{"compound": "Ga6Se5S", "space_group": "P3m1", "method": "PET-OMAD-S+D3(BJ) (machine-learned potential)", "VRH shear modulus G [GPa]": 23.56, "VRH Young's modulus [GPa]": 58.93, "elastic stiffness coefficient c11 [GPa]": 100.6, "elastic stiffness coefficient c12 [GPa]": 30.02, "elastic stiffness coefficient c13 [GPa]": 15.09, "elastic stiffness coefficient c33 [GPa]": 54.02}